cubic BP(111)B on top of antifluorite Li2O(111); r²SCAN+rVV10; work of separation per unit area: 1.96 J/m²; shortest nearest-neighbour distance across the interface: 1.38 angstrom; dipole potential step across the interface: 4.34 eV
body-centered tetragonal In(101) on top of hexagonal Ti(0001), lattice match 2; r²SCAN+rVV10; work of separation per unit area: 2.51 J/m²; shortest nearest-neighbour distance across the interface: 2.79 angstrom; contact potential Vc: -0.791 eV
cubic SrMg(111) on top of 413 MAX phase AlTi4N3(0001); r²SCAN+rVV10; work of separation per unit area: 2.45 J/m²; shortest nearest-neighbour distance across the interface: 2.91 angstrom; contact potential Vc: -1.90 eV
tetragonal BaMoO4(001) on top of tetragonal AlInAs2(001) [zincblende (100)]; r²SCAN+rVV10; work of separation per unit area: 0.757 J/m²; shortest nearest-neighbour distance across the interface: 2.39 angstrom; dipole potential step across the interface: -1.05 eV
zircon-type NbBO4(110) on top of monoclinic ScNbO4(010); r²SCAN+rVV10; work of separation per unit area: 1.11 J/m²; shortest nearest-neighbour distance across the interface: 2.00 angstrom; dipole potential step across the interface: 1.39 eV
hexagonal CdS(10-10) on top of wurtz-stannite AgCd2GaS4(010); r²SCAN+rVV10; work of separation per unit area: 1.07 J/m²; shortest nearest-neighbour distance across the interface: 2.52 angstrom; dipole potential step across the interface: -0.132 eV
Amm2 La4O4Se3(100) on I4/mmm Bi2O2Te(101); r²SCAN+rVV10; work of separation per unit area: 0.685 J/m²; shortest nearest-neighbour distance across the interface: 2.49 angstrom; dipole potential step across the interface: 0.120 eV
tetragonal Si3Ge(210) [diamond structure (310)] on top of cubic Ge(100), lattice match 4; r²SCAN+rVV10; work of separation per unit area: 1.80 J/m²; shortest nearest-neighbour distance across the interface: 2.38 angstrom; dipole potential step across the interface: 0.241 eV
I4/mmm K2MgH4(001) on Fd-3m Si(100); r²SCAN+rVV10; work of separation per unit area: 1.05 J/m²; shortest nearest-neighbour distance across the interface: 1.73 angstrom; dipole potential step across the interface: -5.16 eV
hexagonal Hf(0001) on top of cubic Cu3Au(111); r²SCAN+rVV10; work of separation per unit area: 3.91 J/m²; shortest nearest-neighbour distance across the interface: 2.62 angstrom; contact potential Vc: -0.225 eV
WC-type MoP(0001) on top of tetragonal Sr3SiO5(110); r²SCAN+rVV10 (remark: this method failed a lab check: work of separation); work of separation per unit area: 1.66 J/m²
rutile IrO2(100) on top of hexagonal Sc2O2S(0001); r²SCAN+rVV10 (remark: this method failed a lab check: work of separation); work of separation per unit area: 2.16 J/m²
cubic Ge(100) on top of cubic RbCl(100); r²SCAN+rVV10; work of separation per unit area: 0.260 J/m²; shortest nearest-neighbour distance across the interface: 2.50 angstrom; dipole potential step across the interface: 1.29 eV
cubic LaPd3(111) on top of cubic ScAl3(111); r²SCAN+rVV10; work of separation per unit area: 2.72 J/m²; shortest nearest-neighbour distance across the interface: 2.75 angstrom; contact potential Vc: -0.812 eV
Mo(110) on top of Ti2N(101); r²SCAN+rVV10; interface separation energy: 3.77 J/m²; adhesion work (no more than twice the surface energy of the metal): 3.77 J/m²; angle of contact: 83.3 deg; interfacial distance: 1.95 angstrom
zircon-type TaBO4(110) on top of tetragonal Ba2PbO4(001); r²SCAN+rVV10; work of separation per unit area: 1.48 J/m²; shortest nearest-neighbour distance across the interface: 1.79 angstrom; dipole potential step across the interface: 3.11 eV
hexagonal MoS2(0001) on top of rhombohedral Al2O3(0001), lattice match 2; r²SCAN+rVV10; work of separation per unit area: 0.472 J/m²; shortest nearest-neighbour distance across the interface: 2.68 angstrom; dipole potential step across the interface: -0.386 eV
cubic NbO(100) on top of tetragonal TiAlN2(001) [rock salt (100)]; r²SCAN+rVV10; work of separation per unit area: 4.71 J/m²; shortest nearest-neighbour distance across the interface: 2.18 angstrom; contact potential Vc: 1.40 eV
rock-salt HoN(100) on top of cubic Cs2PtCl6(110); r²SCAN+rVV10; work of separation per unit area: 0.458 J/m²; shortest nearest-neighbour distance across the interface: 2.92 angstrom; dipole potential step across the interface: -1.42 eV
fcc Rh(100) on top of orthorhombic NiSi(011), lattice match 3; r²SCAN+rVV10; work of separation per unit area: 4.36 J/m²; shortest nearest-neighbour distance across the interface: 2.28 angstrom; contact potential Vc: 0.447 eV
cubic Li3Sb(110) on top of tetragonal AlInP2(112) [zincblende (110)]; r²SCAN+rVV10; work of separation per unit area: 0.963 J/m²; shortest nearest-neighbour distance across the interface: 2.52 angstrom; dipole potential step across the interface: -0.231 eV
cubic InP(110) on top of vacancy-ordered double perovskite Cs2ZrCl6(110); r²SCAN+rVV10; work of separation per unit area: 0.134 J/m²; shortest nearest-neighbour distance across the interface: 2.92 angstrom; dipole potential step across the interface: 0.518 eV
fcc Ni(111) on top of fluorite-type NiSi2(111); r²SCAN+rVV10; work of separation per unit area: 3.62 J/m²; shortest nearest-neighbour distance across the interface: 2.09 angstrom; contact potential Vc: 0.254 eV
orthorhombic CuTe(001) on top of fcc Cu(100), lattice match 2; r²SCAN+rVV10; work of separation per unit area: 1.15 J/m²; shortest nearest-neighbour distance across the interface: 2.64 angstrom; contact potential Vc: 0.0147 eV